Simulation summary

Ti2PtNiSi2 in R3m, #160, +2.4% strain along [11-20], no Poisson relaxation by GGA-PBEsol -> computed direct band gap 1.206 eV
TiSOCl6 in P-1 by HSE06+D3(BJ) -> computed direct band gap 3.760 eV
MnBi2S4 in C2/m, #12, magnetic moments reversed on every other (001) plane by GW (G0W0@r2SCAN) -> computed direct band gap 1.721 eV
C2H6Zn in P21/c, #14 by AM05 -> computed direct band gap 4.515 eV
CsICl6 in R-3, #148, ε_biax = -4.5% in the (0001) plane by TASK -> computed direct band gap 3.231 eV
C3BrN in P21/m, #11, at 8 GPa by HSE06+D3 -> computed direct band gap 3.938 eV
W2TiMoSe8 in P3m1, #156 by HSE12s (remark: doubtful: the gap is so narrow that the bands may be crossed or inverted) -> computed direct band gap 1.355 eV
Sc2LiAgS4 in Ima2, #46 by GGA-PBEsol -> computed direct band gap 0.934 eV
CsCdIrCl6 in P312 by HSE -> computed direct band gap 3.952 eV
Sr6MoW3O18 in R3, #146 by HSE -> computed direct band gap 4.617 eV
Sc3Ga2Al3P8 in Cmm2, +1.6% biaxial strain in the (001) plane by HSE -> computed direct band gap 1.800 eV
BaMgYTaO6 in F-43m, on the lattice of BaMgLaTaO6 by r²SCAN -> computed direct band gap 3.452 eV